Simulation summary

We ran r2SCAN+rVV10 on planar-constrained hexagonal h-Zn0.67Mg0.33O doped with Sc on 4.17% of cation sites and charge-balanced by 2.08% cation vacancies (unstressed, disorder represented by a single Zn29Mg16Sc2O48 quasirandom cell) (remark: not checked against measurements) and found that its energy relative to the wurtzite phase is 10.3 meV per formula unit.

When a Ga atom (bonded to 4 O; 3.58 Å from the defect) at an O vacancy holding one H (charge -1; as H on metal; the missing O was bonded to 1 In, 1 Ga and 1 Zn; nearest metals Ga at 1.5 Å, In at 1.9 Å, Zn at 2.4 Å, Ga at 3.4 Å and Ga at 3.6 Å) in In-Ga-Zn oxide (amorphous, 2:1:1 metal atomic ratio) is calculated with LAK on r2SCAN geometries (remark: such values missed their lab check; a learned potential made the glass; it may ionize in a larger cell; metals trap two of the electrons, and in HSE06 such forms are almost never as stable as charge +1; the sign means little, as η is near 1), the quadrupole coupling C_Q of ⁷¹Ga is -8.9 MHz.

We ran LAK on r2SCAN geometries on an H atom (of a hydroxyl; nearest O at 0.980 and 1.73 Å; its O has In at 2.11 Å (which has 6 O), In at 2.29 Å (6 O), In at 2.38 Å (6 O)) at interstitial H (charge +1; as a hydroxyl; nearest metals In at 2.4 Å, In at 2.6 Å, In at 2.7 Å, Ga at 2.8 Å and Ga at 2.8 Å) in amorphous In-Ga-Zn oxide (In:Ga:Zn = 4:1:1) (remark: such values missed their lab check, which had only other elements; a learned potential made the glass; includes a lasting rearrangement of the glass) and found that its quadrupole coupling C_Q of ²H is 0.240 MHz and its field-gradient asymmetry η is 0.08.

When the reaction Si-N + H2 → Si-H + H-N of one molecule with one Si-N bond in amorphous Hf2Si2O5N2 (at one 1.68 Å bond picked for a low transition state, with the attacked Si bonded to 2 O and 2 N, and the leaving N to 2 Si and 1 Hf at angles of 121° and 128° to the bond, at the transition state) is calculated with r2SCAN+rVV10 (remark: a learned potential made the glass; other bonds change too; the attacked bond doesn't fully break), the imaginary wavenumber with the rest of the glass held still is 1079 cm-1, the distance from the attacked Si to the leaving N is 1.71 Å, the distance from the attacked Si to the molecule's attacking H is 2.65 Å, the distance from the molecule's attacking H to the transferred H is 1.17 Å and the distance from the leaving N to the transferred H is 1.20 Å.

We ran HSE06 hybrid DFT on interstitial H near the interface of pseudomorphic In0.5Ga0.5P on GaAs(001) (4.2 Å into the GaAs from interface 1, bonded to 1 As + 1 Ga at charge +1, bonded to 1 Ga at charge -1) (remark: one site in one model; a metastable level; this method missed its lab check; includes rebonding) and found that its mass-weighted displacement ΔQ between the charge states (0/-1) is 9.7 amu^½ Å.

When a free-standing (-201) film of 4 cation layers cut from θ (C2/m) Al2O3 (indexed on a 11.8 × 2.9 × 5.6 Å cell, bare) is calculated with HSE06 on r2SCAN+rVV10 geometries (remark: not checked against measurements; the k-mesh can miss a band edge), the electron affinity (from the bulk band edge, mean of both faces) is 2.07 eV.

We ran DFT (PBEsol) on intragranular diffusion of Si in bulk Cu (remark: the same calculation in r2SCAN missed its lab check) and found that its energy of the substitutional Si above the most stable state of Si there is 0.00 eV and its energy of the pair of substitutional Si and a vacancy on Cu sites above the most stable state of Si there is 1.14 eV.

When a free-standing wire, 0.62 nm across and running along [100], of tetragonal Al3Zr [I4/mmm, no. 139] (D0₂₃ structure, 7 atoms per repeat unit, composition Al5Zr2) is calculated with PBEsol on rescaled r2SCAN geometries, the largest atomic magnetic moment is 0.48 μB, the lowest atomic magnetic moment (negative if opposed to the largest) is -0.02 μB and the net sum of the atomic magnetic moments (per 7-atom cell) is 0.50 μB.

We ran RPBE ΔSCF on r2SCAN+rVV10 geometries on a Cl atom (bonded to Ta, and to 2 Ru of the surface; one of 2 alike) of intact adsorbed TaCl5 on clean Ru(0001) surface (adsorbate coverage of 0.99 per nm²) (remark: not checked against measurements) and found that its core-level Cl 2p3/2 binding-energy shift (relative to Cl bonded to Ta in gaseous TaCl5, a mean over 5 such atoms, after adding the adsorbate-free surface's work function) is -2.00 eV.

When an H atom (neighbours Zn at 1.68 Å (which has 3 O), In at 1.92 Å (5 O); nearest O at 2.70 and 2.81 Å) at an O vacancy holding one H (charge -1; as H on metal; the missing O was bonded to 2 In and 2 Zn; nearest metals Zn at 1.9 Å, In at 2.2 Å, In at 2.3 Å, Zn at 2.3 Å and Zn at 3.0 Å) in In-Ga-Zn oxide (amorphous, 3:1:1 metal atomic ratio) is calculated with HSE06 on r2SCAN geometries (remark: such values missed their lab check, which had only other elements; a learned potential made the glass; it may ionize in a larger cell; metals trap two of the electrons, and in HSE06 such forms are almost never as stable as charge +1), the quadrupole coupling C_Q of ²H is 0.070 MHz and the field-gradient asymmetry η is 0.14.

We ran DFT-LDA on vacancy-compensated HfO2:La (space group Pca21, 12.5 at.% La on a cation basis, 3.12% of O sites empty, dopants filling neighboring cation planes ⊥ c in turn) (zero stress, Hf28La4O62 supercell, lowest-energy unconstrained polarization switching path found for 32 formula units) (remark: not checked against measurements; the polar phase is strongly distorted) and found that its switching barrier is 100.8 meV per formula unit.

When the ligand transfer F* + SiBr4 → Br* + SiFBr3, which hands Br to a top Zn atom (originally bonded to 5 F) on ZnF2(110) (surface area of 1.65 nm² per cell) is calculated with r2SCAN+rVV10 (remark: not checked against measurements), the adsorption energy before reaction (negative if bound) is -0.94 eV, the reaction energy (from the separated reactants to the separated products) is -0.96 eV, the reaction energy (from the separated reactants to the adsorbed products, before desorption) is -1.39 eV and the desorption energy of the gaseous product is 0.42 eV.

We ran RPBE//r2SCAN+rVV10 on the removal of one surface atom as NF3(g) on ZrN(100), starting from the clean surface, with 1.2 N per nm² each exchanged for 3 F (surface area of 0.84 nm² per cell) (remark: not checked against measurements; an upper bound) and found that its removal energy (at the easiest site found, with any ligands taken from the surface) is 15.32 eV.

When the reaction O-SiCl3* + N2H4 → O-SiCl2(NHNH2)* + HCl (co-reactant's ligand exchange; following O-H* + SiCl4 → O-SiCl3* + HCl; the grafted Si is bonded to one O of the surface) on α-cristobalite SiO2(101) with 4.9 single silanols per nm² (1.63 nm² cell) is calculated with transition-state theory on RPBE//r2SCAN+rVV10 (remark: r2SCAN+rVV10 missed its lab check on barriers; a lower path may exist), the log10 of the rate of crossing the barrier in s⁻¹ (from the gas at 1 Torr, per free site, 200 °C) is -2.0, the log10 of the rate of crossing the barrier in s⁻¹ (from the gas at 1 Torr, per free site, 300 °C) is -1.5, the log10 of the rate of crossing the barrier in s⁻¹ (from the gas at 1 Torr, per free site, 400 °C) is -1.2, the log10 of the rate constant of crossing the barrier in s⁻¹ (from the adsorbed state, 100 °C) is 3.6, the log10 of the rate constant of crossing the barrier in s⁻¹ (from the adsorbed state, 200 °C) is 5.4 and the log10 of the rate constant of crossing the barrier in s⁻¹ (from the adsorbed state, 300 °C) is 6.5.

We ran optB88-vdW//rev-vdW-DF2 on dissociation of adsorbed CCCHC(C)O into adsorbed CHCC and CCO on Al/Cu-terminated η2-CuAl(001) (axis setting b < c < a) (remark: the same calculation in rev-vdW-DF2 missed its lab check; the surface itself rearranges; a much lower path may exist) and found that its activation barrier from the adsorbed reactant is 1.50 eV.

When the band of the O-H stretch of weakly hydrogen-bonded OH bonded to two Zn (the lower in wavenumber of 2 such; one mode per cell) at the reacting site before the step O-MoO2Cl* + H2O → O-MoO2(OH)* + HCl (earlier: MoO2Cl2 binds at O-H and loses Cl as HCl) on InGaZnO4 (amorphous, surface OH: 6.9 nm⁻²) (in-plane cell area of 1.2 nm²) is calculated with DFT (PBEsol) (remark: not checked against measurements; one small patch, and a learned potential made the glass), the infrared intensity (per cell, field normal to the surface) is 6.8 km/mol.

When Nb_Rh in RhSi(011) (structure type MnP, Si termination, depth 3.3 Å) (lattice parameters b < a < c) is calculated with RPBE on rescaled rev-vdW-DF2 geometries (remark: the same calculation in rev-vdW-DF2 missed its lab check on pure metals), the substitution energy (Nb taken from solid Nb, Rh returned to solid Rh) is 1.64 eV.

We ran a mean-field microkinetic model on RPBE//rev-vdW-DF2 (worse than guessing on published processes) on thermal atomic layer deposition of rhodium on Rh(100) from cyclopentadienylbis(ethylene)rhodium(I) with H2O as the co-reactant (doses: 10 Pa for 2 s then 100 Pa for 10 s, with 5 s purges) (remark: this model missed its lab check; the precursor already loosens a ligand as it lands; the model has no sink for the precursor's carbon, so any that stays limits growth; saturation is unsure, as dense layers rebuild the surface) and found that its lowest temperature of the ALD window (scanned from 50 to 400 °C) is 300 °C.

We ran ωB97X-D3(BJ) on the reaction of SiBr4 with SiH2Cl2 to form SiHCl2SiBr3 and HBr in the gas phase and found that its activation entropy at 298 K and 1 bar (from separated reactants, singlet path) is -152.2 J/(mol K) and its zero-point contribution to the activation enthalpy (from separated reactants, singlet path) is -5.1 kJ/mol.

When planar-constrained hexagonal h-AlN doped with Hf on 6.25% of cation sites and charge-balanced by 2.08% cation vacancies (εxx = εyy = 0% referred to the wurtzite phase's (0001) plane, one SQS realization, Al44Hf3N48) is calculated with r2SCAN meta-GGA (remark: not checked against measurements), the lattice constant a is 3.142 Å and the lattice constant c is 4.504 Å.

We ran HSE06 on r2SCAN geometries on cleavage along the (111) plane of tetragonal TiO2 [P42/mnm, no. 136] (rutile-type, stepped cut, in-plane cell a = 5.46 Å, b = 10.69 Å, γ = 102°) (remark: not checked against measurements; may depend on the slab's thickness; the clean faces are a reconstruction, which may need heat to form) and found that its relaxed work of separation (both faces together, for the lowest structure found in r2SCAN) is 2.13 J/m².

We ran RPBE on an unbroken Al-O bond near the Al2O3-on-4H-SiC(0001) interface (1.3 Å into the amorphous Al2O3 from interface 1, the Si face, (0001), of 4H-SiC against Al2O3, total charge 0, reaction: Al-O + H2 → Al-H + H-O) (remark: one path at one site in one model; the bonds that change differ from those named; not checked against measurements) and found that its energy of the initial state relative to the neutral site alone and H2 in the gas is 1.08 eV, its energy of the transition state relative to the neutral site alone and H2 in the gas is 2.21 eV and its energy of the final state relative to the neutral site alone and H2 in the gas is 1.92 eV.

We ran r2SCAN meta-GGA on O interstitial near the SiO2–Si(110) interface (0.3 Å into the amorphous SiO2 from interface 1, bonded to 2 Si at charge 0) (remark: one site in one model; shallow levels aren't counted; the defect moves or rebonds away from this site) and found that its stable charge across the gap of Si is 0.00 e.

We ran r2SCAN molecular dynamics on the recoil ejection of H from the surface of (100)-oriented Si0.5Ge0.5 (2×1 reconstruction, starting termination of one H per dimer atom, subsequent HCl uptake of 0.8 nm⁻²) (1.22 nm² slab at 0 K, H launched along the outward normal from 0.41 Å below the top atom, 1 bond to substrate Ge) (remark: not checked against measurements) and found that its outward kinetic energy left to the H once it has escaped (estimated after a recoil of 3.327 eV) is 0.09 eV and its outward kinetic energy left to the H once it has escaped (estimated after a recoil of 4.751 eV) is 1.54 eV.